DFT results

Cs1 La2 O4 Rb1 (P-6m2, hexagonal) by HSE06 hybrid DFT -> calculated width of the largest electronic gap close to E_F 4.386 eV, calculated energy of the lowest unoccupied state relative to the highest occupied state 4.386 eV